First-principles data

Crystal, Space group, Functional, Harmonic ρc_v(298 K) from r2SCAN [MJ/(m³·K)]
NaBaSi2O6, "Fm-3m, no. 225", r2SCAN, 3.25
caustic soda, "Pbcm, no. 57", r2SCAN, 3.04
lithium zinc orthophosphate, "Pnma, no. 62", r2SCAN, 2.82
Mg3V2B2O4, R-3m, r2SCAN, 3.30
γ-LiFeO2, I41/amd, "derived from harmonic phonons (r²SCAN, with PBE+U's Born charges)", 3.62
LiCrF4, "Cmmm, no. 65", "derived from harmonic phonons (r²SCAN, with PBE+U's Born charges)", 3.12
Ba2CuWO6, I4/mmm, "derived from harmonic phonons (r²SCAN, with PBE+U's Born charges)", 2.50
vanadium(II) oxide, "P63/mmc, no. 194", "derived from harmonic phonons (r²SCAN, with PBE+U's Born charges)", 3.32